With HSE, we obtain for ThPbI2Br4 [Cc, monoclinic] (remark: doubtful: it includes the strain energy of another functional's geometry) an energy of mixing from ThPbI6 and ThPbBr6 in the P-31c structure of 1.158 meV/atom.
Calculations on MnFe2PtPd2 [P-1] with GGA-PBEsol yield a volume of 13.6 Å³ per atom.
Calculations on a neutral Ti-site vacancy in Ti2NAs [P63/mmc, hexagonal] (32-atom supercell) with r²SCAN yield a mean outward shift of the defect site's first shell of neighbours of 0.114 Å and a largest shift of a host atom of 0.114 Å.
Calculations on a (100)-oriented FeCoPtNi surface [I-4m2, tetragonal] (3.7 Å thick film) with HISS (remark: doubtful: the cells may be in different spin or electronic states, so their differences needn't come from the stated change) yield a magnetic moment of 1.68 μB per atom.
Calculations on a (11-20)-oriented Cs2PtF6 surface [P-3m1, trigonal] (6.2 Å thick film) with TM yield an ionization energy of 5.65 eV.
Calculations on a nanosheet of AlPS4 [C2/m, monoclinic] (1 monolayer) with LDA yield an electron affinity of 4.18 eV.
With HSEsol, we obtain for a (11-20)-oriented KLi2LuSb2 surface [P-3m1, trigonal] (6.9 Å thick film) an electron affinity of 2.50 eV.
With r²SCAN, we obtain for a Ti-on-Ga substitution in Ga2S2Te [I41md, tetragonal] (substituted fraction x = 1/12) a net spin moment of the cell of 1 μB and a largest spin moment on one atom of 0.810 μB.